Simulation summary

Compound & Symmetry & System & Theory & Heat of formation [eV/atom] & measured \\
\hline
magnesium tin selenide (MgSnSe) & P4/nmm, tetragonal & - & r²SCAN+rVV10 & -0.91 & - \\
lithium scandium fluoride (Li3ScF6) & P-3c1, trigonal & - & r²SCAN0 & -3.70 & - \\
lanthanum iron sulfide (La2FeS4) & I-4m2, tetragonal & - & r²SCAN+rVV10 & -1.90 & - \\
CoNi2Sn2 intermetallic & Pnma, orthorhombic & - & r²SCAN & -0.09 & - \\
calcium nitride (Ca3N2) & Ia-3, cubic & - & r²SCANh & -0.93 & formation enthalpy = -431 kJ/mol, or -0.893 eV/atom (298 K) \\
Mn7Ir4Ga intermetallic & I-4m2, tetragonal & - & r²SCAN & -0.45 & - \\
GaTi4SbO12 & Immm, orthorhombic & - & r²SCANh & -2.84 & - \\
vanadium chromium germanide (VCrGe2) & P21/c, monoclinic & no spin & r²SCAN & -0.07 & - \\
aluminum hafnium nitride (Al2Hf3N5) & R3m, rhombohedral & - & r²SCAN & -1.66 & - \\
Na12Co5Sn31 intermetallic & C2, monoclinic & - & r²SCAN & -0.02 & - \\
cobalt germanide (CoGe3) & Cmce, orthorhombic & no spin & r²SCAN & 0.09 & - \\
thallium palladium telluride (Tl2PdTe2) & Pbam, orthorhombic & - & r²SCAN+rVV10 & -0.36 & - \\